DFT results

SbI<sub>2</sub>F [No. 2] by r²SCAN+rVV10 => volume 34.6 Å³/atom
indium bismuth selenide (In<sub>5</sub>BiSe) [No. 150] by r²SCAN+rVV10 => volume 29.2 Å³/atom
manganese gallium germanide (Mn<sub>4</sub>GaGe) [No. 10] by r²SCAN => shear modulus 48 GPa, Young's modulus 121 GPa
(110)-oriented intermetallic LuScVFe<sub>3</sub> surface [No. 36] by r²SCAN => work function 3.28 eV
zinc platinum oxide (ZnPtO<sub>2</sub>) [No. 31] by r²SCAN => volume 12.2 Å³/atom
LiTaO3 [Pnma] by an optimally tuned hybrid (PBE-based) => tuned share of exact exchange at short range 25.3 %, spread of the Wannier function that it's tuned on 1.05 Å²
niobium ruthenium tin antimonide (NbRu<sub>3</sub>SnSb<sub>3</sub>) [No. 146] by HSE06 => computed band gap 0.00 eV
Mo2B2O9 [P21/c] by r²SCAN => density 3.59 g/cm³, energy above competing phases 27 meV/atom
bismuth gallium oxide (BiGa<sub>2</sub>O<sub>5</sub>) [No. 62] by r²SCAN+rVV10 => volume 11.5 Å³/atom
chromium carbide (Cr<sub>2</sub>C) [No. 164], no spin by r²SCAN => density 6.64 g/cm³, cohesive energy 4.75 eV/atom, states at Fermi level 0.691 per eV per atom
intermetallic Hf<sub>2</sub>Ti<sub>3</sub>Co<sub>2</sub>Pd<sub>13</sub> [No. 123] by r²SCAN => volume 14.8 Å³/atom
Co3Sn3As4 [Pc] by r²SCAN+rVV10 => computed band gap 0.00 eV
Ga(CO3)F [P21/c] by r²SCAN+rVV10 => computed band gap 5.64 eV
aragonite (CaCO<sub>3</sub>) by r²SCAN => density 2.92 g/cm³, energy above competing phases 33 meV/atom, cohesive energy 6.04 eV/atom [measured: density 2.936 g/cm³ (aragonite, natural, analysed, nearly pure); CaCO3 (R-3c): cohesive energy 2850 kJ/mol, or 5.908 eV per atom (standard enthalpy of atomisation)]
CaB<sub>2</sub>C<sub>2</sub> [No. 140] by derived from diffusion Monte Carlo on cohesion (with LDA's fixed nodes) and from the RPA on formation and cohesion (on r²SCAN's orbitals) => shortfall of the RPA's cohesive energy 0.43 eV per atom
lanthanum aluminum nitride (La<sub>2</sub>AlN<sub>3</sub>) [No. 36], no spin by r²SCAN => density 5.93 g/cm³, cohesive energy 5.81 eV/atom
titanium technetium oxide (TiTcO<sub>4</sub>) [No. 14] by r²SCAN+U => lead of the best altermagnetic order over the best other -10.0 meV per magnetic atom
VN2O7 [C2/m] by r²SCAN+U+rVV10 => magnetic moment 0.00 μB/atom
potassium silver carbide (KAgC) [No. 12], no spin by r²SCAN => volume 25.2 Å³/atom
Sb<sub>2</sub>B<sub>3</sub>N<sub>3</sub>Te<sub>3</sub> [No. 150] by HSE06 => computed band gap 0.94 eV
indium rhenium oxide (InReO<sub>4</sub>) [No. 109] by a test of r²SCAN's magnetic order (no splitting calculated) (remark: not an altermagnet) => mean altermagnetic splitting in HSE06 0.000 eV
barium gold phosphide (BaAuP) [No. 194] by r²SCAN+rVV10 => shear modulus 39 GPa, Young's modulus 98 GPa
lithium vanadium oxide (Li<sub>2</sub>VO<sub>2</sub>) [No. 164] by r²SCAN+U => gain of a spin spiral over the lowest collinear order 8.7 meV per magnetic atom, twist of the spin spiral 845 ° per nm, period of the spin spiral 4 Å, angle from collinear of the spiral's nearest spins that turn 60 °
titanium niobium telluride (TiNb<sub>3</sub>Te<sub>6</sub>) [No. 182], double counting: fixed, bands: r2scan, kelvin: 600 by r²SCAN+DMFT at 600 K with a fixed double counting => magnetic ions' share of the states at the poorer edge of the gap by DMFT, taken as 0 if there is no gap or a wide band sets it 0.00 %
Ag<sub>2</sub>CuSO<sub>3</sub>F<sub>4</sub> [No. 1] by r²SCAN => density 4.76 g/cm³, energy above competing phases 58 meV/atom, cohesive energy 3.58 eV/atom
(110)-oriented intermetallic Nd<sub>6</sub>Fe<sub>2</sub>Ga surface [No. 71] by r²SCAN => work function 3.17 eV
magnesium beryllium hydride (MgBeH<sub>4</sub>) [No. 62] by r²SCAN => shear modulus 25 GPa, Young's modulus 56 GPa
chromium ruthenium telluride (CrRuTe<sub>3</sub>) [No. 187] by r²SCAN+rVV10 (remark: the magnetic order is undecided) => magnetic moment 0.62 μB/atom
vanadium manganese germanide (V<sub>7</sub>Mn<sub>8</sub>Ge) [No. 221] by r²SCAN => density 6.72 g/cm³, energy above competing phases 3 meV/atom, cohesive energy 4.14 eV/atom, states at Fermi level 0.46 per eV per atom
perovskite ErScO<sub>3</sub> by HSE06 (remark: 4f levels left out) => computed band gap 6.42 eV
tungsten iron boride (WFe<sub>2</sub>B<sub>4</sub>) [No. 71] by r²SCAN => computed band gap 0.00 eV
NaMnVO4 [Pnma], (110) surface by r²SCAN+U+rVV10 => ionization potential 5.58 eV